Calculated properties

| Compound | System | Functional | Remark | C_Q(⁷¹Ga) [MHz] | Asymmetry parameter η of the electric field gradient tensor |
|---|---|---|---|---|---|
| amorphous indium-gallium oxide (1:2 In:Ga) | Ga atom (neighbours O at 1.86, 1.87 and 1.89 Å; H at 1.52 Å; nearest metal Ga at 3.03 Å; 1.52 Å from the defect) at an O vacancy holding one H (charge -1; as H on metal; the missing O was bonded to 3 Ga; nearest metals Ga at 2.0 Å, Ga at 2.0 Å, Ga at 2.6 Å, In at 3.2 Å and Ga at 3.3 Å) | LAK on r2SCAN geometries | such values missed their lab check; a learned potential made the glass; metals trap two of the electrons, and in HSE06 such forms are almost never as stable as charge +1 | -27.9 | 0.07 |